Simulation summary

PBEsol ΔSCF on r²SCAN+rVV10 geometries gives a surface O atom (bonded to Si, and to V of the adsorbate; level with the adsorbate-free surface's top heavy atom) beside the adsorbed product of the step O-VOCl2* + H → O-VOCl* + HCl (earlier: VOCl3 binds at O-H and loses Cl as HCl) on α-cristobalite SiO2(101) slab with single (Q3) silanols at a coverage of 4.9 nm⁻² (surface coverage 0.61 nm⁻²) (remark: its lab check passed, but had no case like this; the product may have lower forms) an O 1s binding energy (referenced to the vacuum level of the adsorbate-free surface, calibrated to one measured line) of 537.02 eV and a XPS chemical shift of O 1s from the substrate component of -0.92 eV. DFT-r2SCAN predicts that Na on a lattice site (Na_Au) in cubic gold (Au) in #225 (remark: not checked against measurements) has a Na defect formation energy (reference: elemental bulk Na) of -0.84 eV. PBEsol + Kubo-Greenwood gives non-crystalline Ti54W36N10 (liquid-quenched, without atomic vibrations) (remark: the same calculation in r2SCAN missed its lab check on glasses; a learned potential made the glass) a ρ(T → 0) of 144 μΩ cm. PBEsol ΔSCF on r²SCAN+rVV10 geometries predicts that a C atom (in C2H6Ga; bonded to 3 H and Ga; one of 2 alike) of the adsorbed product of the step GaMe3 → GaMe2* + Me* on bare TiN(100) (coverage 0.86 per nm²) (remark: not checked against measurements; the program warned about the relaxation's electronic state; the product may have lower forms) has a ΔBE(C 1s) vs. C bonded to 3 H and Ga in GaMe3(g) (adsorbate-free surface work function added) of -2.69 eV. rev-vdW-DF2//r²SCAN+rVV10 gives the reaction 1/2 S2(g) → S(surface) on Mo(211) slab, initially bare, with S surface coverage of 1.0 atoms per square nanometre (surface area of 0.97 nm² per cell) (remark: r2SCAN+rVV10 missed its lab check; r2SCAN+rVV10's magnetism here may be an artefact) an average reaction energy from zero to this coverage of -3.53 eV. RPBE on rescaled r²SCAN geometries predicts that a free-standing 1.02 nm diameter [100] nanowire of Nb3Al in Pm-3n (24 atoms per repeat, as Al6Nb18) (remark: not checked against measurements) has an E − E_bulk per atom at 0 K of 0.929 eV per atom and an energy relative to bulk, normalised to the nominal surface area (T = 0 K) of 2.12 J/m2. rev-vdW-DF2//r²SCAN+rVV10 predicts that the reaction Al(py)* + pyridine(g) → Al(py)2* (py = pyridine) at a top Al atom (originally bonded to 5 F) on α-AlF3 (11-20) (surface area of 1.39 nm² per cell) (remark: not checked against measurements; a state may be metastable) has a reaction energy for uptake of the ligand of -1.33 eV. DD-PBE0 on HSE06 geometries gives an Os-on-Al substitution (Os_Al) in α-aluminum oxide (charge +1, spin 1, about C1 symmetry, nucleus: Al with 6 O at 1.85 to 1.97 Å, 3.3 Å from the atom with the most spin) (remark: not fully relaxed; the isotropic part lacks core polarization) a ²⁷Al Fermi contact coupling A_iso of 7.48 MHz and a ²⁷Al dipolar hyperfine coupling b (A_∥ = a_iso + 2b) of 1.08 MHz. DFT-HSE06 predicts that a Li-on-Zn substitution complexed with an Al-on-Ga substitution (Li_Zn–Al_Ga) in monoclinic IGZO (InGaZnO4) in #10 (ordered-cation model, N↑ − N↓ equivalent to 1 μB at q = 0 and 0 μB at q = -1) (remark: the pair isn't bound at some charges; such energies were too low in their lab check) has a vertical emission energy for radiative electron capture at charge state 0 of 1.32 eV and a vertical optical ionization energy, hole to the valence band, initial charge state 0 of 1.70 eV. DFT-r2SCAN gives Pt at the Σ3 symmetric tilt boundary with (112) boundary plane and [1-10] tilt axis in fcc Rh (solute at its minimum-energy site, area per solute 0.71 nm²) a shortest Pt–Rh interatomic distance involving the solute of 2.67 Å, a net atomic charge of the Pt solute (Bader) of -0.30 e and a V_Voronoi of the Pt solute of 15.1 Å³. r²SCAN+rVV10 predicts that the band of the skeletal bend at C bonded to O and W (mixed with the skeletal bend at W bonded to five C and four Ru; the higher in wavenumber of 2 such; 5 modes per cell) at the reacting site before the step W(CO)5* → W(CO)4* + CO* (earlier: W(CO)6 dissociates at its bond to CO) on adsorbate-free Ru(0001) (in-plane cell area of 1.0 nm²) has a weight of the assigned motion in the band of 46 %. BEEF-vdW on rev-vdW-DF2 geometries predicts that an ordered monolayer of the thiol C8H18S (R-SH → RS* + H*, R = octyl, H* on a surface anion) on uncoated hexagonal La2O3 (0001) (molecules packed at 2.99 per nm², 2 to a cell) (remark: not checked against measurements; includes a rearrangement of the surface) has an energy change per molecule on reaction of the gas with the uncoated surface (negative if energy is released) of -1.33 eV. r²SCAN on HSE06 geometries gives a Mo-on-Ti substitution (Mo_Ti) in rutile titania (charge -1, spin 3/2, about D2h symmetry, nucleus: O with 2 Ti at 1.91 Å and 1 Mo at 2.05 Å, 2.05 Å from the atom with the most spin, mean of 2 alike) (remark: in a test radical the isotropic part was over 25% off the all-electron value) a Fermi contact hyperfine coupling a_iso of ¹⁷O of 1.44 MHz and an electron–nuclear dipolar coupling constant T for ¹⁷O (A∥ = A_iso + 2T) of -0.70 MHz. harmonic transition-state theory on rev-vdW-DF2 predicts that the reaction Cu(hfac)(cod)* → Cu(CF3C(O)CC(CF3)O)(cod)* + H* on Al-terminated θ-CuAl2(001) precovered with 13.7 H per nm² (1.83 nm² cell, cod: 1,5-cyclooctadiene, hfac: hexafluoroacetylacetonate) (remark: this method missed its lab check on clean surfaces' barriers; the surface itself rearranges; the layer rearranges into a higher form than its reference, and a lower one may exist; may include a further rebuilding of the surface; may be too fast, as any rise to the separated fragments isn't counted) has a log10(s_r) at 300 °C, with s_r the reactive sticking coefficient without blocking by the layer of -5.2. rev-vdW-DF2 predicts that an ordered monolayer of the carboxylic acid C11H5F17O2 (R-COOH → RCOO* + H*, R = 1H,1H,2H,2H-perfluorodecyl, H* on a surface anion) on clean monoclinic ZrO2(001) (molecules packed at 2.48 per nm², 2 to a cell) (remark: includes a rearrangement of the surface) has a number of gauche defects in the tails of 0 per cell, an avg. no. of bonds to substrate of 2 per molecule and an average O(molecule)–Zr(surface) bond distance of 2.21 Å. DFT-r2SCAN predicts that a Ga atom (with a share of the trapped electrons; neighbours O at 1.85, 1.89 and 2.00 Å; nearest metal Ga at 2.56 Å; 1.57 Å from the defect) at an O vacancy (charge 0; the missing O was bonded to 1 In, 2 Ga and 1 Zn; nearest metals Ga at 1.6 Å, Ga at 1.6 Å, In at 2.2 Å, Zn at 2.4 Å and In at 3.7 Å) in amorphous InGaZnO_x (In/Ga/Zn molar ratio 2/1/1) (remark: not checked against measurements; a learned potential made the glass; with the core hole its sign may differ) has an initial-state ΔBE(Ga 1s) vs. the Ga mean in the defect-free film of 0.58 eV and a defect-induced initial-state shift in the Ga 1s binding energy of the same atom of 0.15 eV. DFT-HSE06 predicts that a Sc-on-Hf substitution complexed with a Mg-on-Hf substitution (Sc_Hf–Mg_Hf) in orthorhombic hafnia (HfO2) in #29 (charge 0, spin 1/2, about C1 symmetry, nucleus: Hf with 7 O at 2.05 to 2.21 Å, 2.16 Å from the atom with the most spin) (remark: a lower, rearranged state exists; the electron may be partly the host's own; the isotropic part lacks core polarization) has a ¹⁷⁷Hf isotropic hyperfine parameter a_iso of -18.7 MHz and a ¹⁷⁷Hf anisotropic hyperfine parameter b (A∥ = a + 2b) of 0.56 MHz. LAK with a full core hole on r²SCAN geometries predicts that an O atom (neighbours Ga at 1.88 Å (which has 4 O), Ga at 1.90 Å (5 O), Ga at 1.91 Å (5 O)) in amorphous In-Ga-O with In:Ga = 1:5 (pristine, quenched model 8, 1 eV broadening, energies calibrated against the measured ZnO peak) (remark: such values missed their lab check; a learned potential made the glass) has an O K-edge absorption onset at a cross section of 0.25 Mb of 533.07 eV, an O K-edge absorption centroid position in the 528–548 eV window of 538.36 eV, an oxygen K-edge absorption peak energy (1st of 3 peaks) of 535.5 eV, an absorption peak position E_peak at the O K edge (peak 2 of 3) of 538.9 eV and an energy position of peak 3 of 3 in the O K-edge absorption spectrum of 541.2 eV. HSE06 on r²SCAN geometries predicts that Fd-3m diamond doped to a level of 5.5×10²¹/cm³ by replacing 3.12% of its C with N (neutral dopant in a 3m configuration, repeated periodically, cell clamped at the dopant-free r2SCAN lattice, SO coupling ignored) (remark: not checked against measurements) has a CBM energy of the doped crystal relative to the pristine CBM, after alignment at the host cores of -0.223 eV, a Bloch spectral weight of the CB edge of 62 %, a N character of the CBM of 10 % and a spin splitting at the bottom of the conduction band (E_minority − E_majority) of -0.640 eV. DD-PBE0 on HSE06 geometries gives a Si-on-P substitution (Si_P) in gallium(III) phosphide (GaP) (charge 0, spin 1/2, about Cs symmetry, nucleus: Ga with 1 Si at 2.36 Å and 3 P at 2.36 to 2.38 Å, 2.36 Å from the atom with the most spin) (remark: probably depends on the cell's size; sensitive to the k-mesh; rough, as it's sensitive to the k-mesh; the isotropic part lacks core polarization) an isotropic hyperfine parameter a(⁶⁹Ga) of -30.6 MHz and a ⁶⁹Ga anisotropic hyperfine parameter b (A∥ = a + 2b) of -0.76 MHz. PW6B95-D3(BJ)//ωB97X-D3(BJ) predicts that the homogeneous gas reaction in which In(CH3)Cl2 and Al(CH3)3 swap ligands to yield In(CH3)2Cl and Al(CH3)2Cl (remark: not checked against measurements) has a ΔH of reaction at 298 K of -42.5 kJ mol⁻¹. HSE06-D3(BJ)//r²SCAN+rVV10 predicts that the etch step (*Si)3Si(CH3) + HF(g) + HF(g) → (*Si)3SiF + CH4(g) + HF(g) (HF replacing CH3, with a second HF as the proton's relay) on Si(111), with one CH3 on each top Si atom (1.15 nm² cell) (remark: its k-points omit Γ, so the gap may be too wide) has a computed gap between the highest occupied and lowest unoccupied levels of the thin slab before reaction, including surface states of 1.81 eV, a HOMO level of the slab before the etch step (E_vac = 0) of -4.37 eV, a lowest unoccupied level of the slab relative to the vacuum level before reaction of -2.56 eV, a computed electronic gap of the thin slab model at the TS geometry, counting surface states of 1.80 eV, a computed electronic gap of the thin product slab (surface states included, no gas-phase products present) of 1.80 eV and an E_HOMO − E_vac of the slab (after the step, any gaseous product desorbed) of -4.58 eV. DFT-r2SCAN gives a missing Zr atom complexed with a missing O atom (v_Zr–v_O) in ordered Hf0.5Zr0.5O2 in #7 (2Hf+1Zr-coordinated O site (mean 2.11 Å), net spin polarization 0 μB in the +2 charge state and 1 μB in the +1 charge state, +2 state taken in its metastable configuration) (remark: a lower electronic state was found; one charge would lose its carrier to a band; one vibration describes it poorly; such values missed their lab check) a ħω_eff, charge state q = +2, along the +2/+1 configuration coordinate of 22 meV, a Huang-Rhys parameter for charge state +1, from the relaxed geometry of charge state +2 of 46, a ħω_eff, charge state q = +1, along the +2/+1 configuration coordinate of 36 meV and a photoluminescence linewidth at 0 K for recombination of a conduction-band electron with the defect in charge state +2 of 0.68 eV. PBE0-D3(BJ)/SMD//B3LYP-D4 with no outer waters predicts that Ce(C2H4NO2)2(H2O)5+ + C2H4NO2- = Ce(C2H4NO2)3(H2O)3 + 2 H2O (in aqueous solution) (ligand, in any protonation state: glycinate) (remark: the same calculation in ωB97M-V/SMD missed its lab check; the method's mean absolute error on like measurements is 10.0 log units) has a base-10 logarithm of the binding constant K at 25 °C of 7.7. DD-PBE0 on HSE06 geometries gives a Sn-on-Al substitution (Sn_Al) in aluminum nitride (AlN) (charge 0, spin 1/2, about Cs symmetry, nucleus: Al with 4 N at 1.89 to 1.90 Å, 5.24 Å from the atom with the most spin, mean of 2 alike) (remark: this charge is never the stable one) a ²⁷Al quadrupolar coupling constant of 1.69 MHz and a net unpaired spin inside the atomic Voronoi polyhedron of 0.003 electrons. DFT-r2SCAN gives an O atom (bonded to 4 Zn; 2.78 Å from the defect) at an O vacancy holding one H (charge -1; as H on metal; the missing O was bonded to 1 Ga and 3 Zn; nearest metals Ga at 1.6 Å, Zn at 1.7 Å, Zn at 2.1 Å, Zn at 2.2 Å and Zn at 3.0 Å) in amorphous Ga-Zn-O with Ga:Zn = 1:5 (remark: such values missed their lab check; a learned potential made the glass; it may ionize in a larger cell; metals trap two of the electrons, and in HSE06 such forms are almost never as stable as charge +1) a ¹⁷O quadrupolar coupling constant C_Q of -1.81 MHz and an electric-field-gradient (EFG) asymmetry η of 0.40. harmonic transition-state theory on RPBE//rev-vdW-DF2 predicts that the reaction CH3* → CH2* + H* on Si-terminated Mo3Si(110) precovered with 7.4 CH3 per nm² (in-plane cell area 1.35 nm²) (remark: the layer has a lower arrangement that the search missed; the barrier may be too high, as the path starts above the reactants' lowest state) has a log10 k_fwd (s⁻¹) at 200 °C of 2.2, a log10 k_fwd (s⁻¹) at 300 °C of 4.1 and a log10 k_fwd (s⁻¹) at 400 °C of 5.5. DFT-r2SCAN gives an O atom (neighbours Ga at 1.81 Å (which has 4 O), In at 2.05 Å (6 O), In at 2.08 Å (6 O); 3.52 Å from the defect) at an O vacancy (charge +2; the missing O was bonded to 2 In and 1 Ga; nearest metals Ga at 1.9 Å, In at 2.5 Å, In at 2.8 Å, In at 3.2 Å and In at 3.6 Å) in amorphous In-Ga-O with In:Ga = 2:1 (remark: not checked against measurements; a learned potential made the glass; includes a lasting rearrangement of the glass; without the cell's charged background, about 0.2 eV higher per unit of positive charge; with the core hole its sign may differ) an initial-state ΔBE(O 1s) vs. the O mean in the defect-free film of -0.59 eV and a defect-induced initial-state shift in the O 1s binding energy of the same atom of -0.81 eV. PBEsol ΔSCF on r²SCAN+rVV10 geometries gives a C atom (in C2H3O2; bonded to 2 O and C) of reacted acetic acid (split into C2H3O2 (on Y) and H (on O)) on hydroxylated cubic bixbyite Y2O3(111) (3.1 bridging OH/nm²) (surface coverage 0.52 nm⁻²) (remark: its lab check passed, but had no case like this; other products may be lower; less sure, as electrons probably drifted into a level that the hole pulls down) a C 1s binding energy (referenced to the vacuum level of the adsorbate-free surface, calibrated to one measured line) of 292.60 eV. LAK on r²SCAN geometries predicts that an In atom (bonded to 5 O; to 6 O without the defect; 2.20 Å from the defect) at an O vacancy (charge 0; the missing O was bonded to 2 In and 2 Ga; nearest metals Ga at 1.5 Å, In at 1.8 Å, In at 2.2 Å, Ga at 2.5 Å and Ga at 3.7 Å) in amorphous In-Ga-O with In:Ga = 1:2 (remark: such values missed their lab check, which had only other elements; a learned potential made the glass) has a ¹¹⁵In NQCC (C_Q) of -179 MHz. r²SCAN+rVV10 gives a surface Al atom (bonded to 9 Al, and to C of the adsorbate; 0.1 Å above the adsorbate-free surface's top heavy atom) beside the adsorbed product of the step W(CO)6 → W(CO)5* + CO* on bare Al(111) (coverage 0.91 per nm²) (remark: the product may have lower forms) a min. Al-Al bond distance of 2.81 Å, an upper end of the Al–Al bond-length range of 2.90 Å and a length of the Al-C bond to the adsorbed species of 2.02 Å. DFT-r2SCAN gives a Zn atom (neighbours O at 2.02, 2.06, 2.08 and 2.31 Å; H at 1.65 Å; nearest metal Zn at 3.02 Å; 1.65 Å from the defect) at interstitial H (charge -1; as H on metal; nearest metals Zn at 1.7 Å, Zn at 1.8 Å, In at 2.9 Å, Zn at 3.0 Å and Zn at 3.2 Å) in amorphous In-Zn-O with In:Zn = 1:2 (remark: not checked against measurements; a learned potential made the glass; usually not the lowest form at this charge; without the cell's charged background, about 0.2 eV higher per unit of positive charge; with the core hole its sign may differ) an initial-state ΔBE(Zn 1s) vs. the Zn mean in the defect-free film of 0.17 eV and a defect-induced initial-state shift in the Zn 1s binding energy of the same atom of -0.24 eV.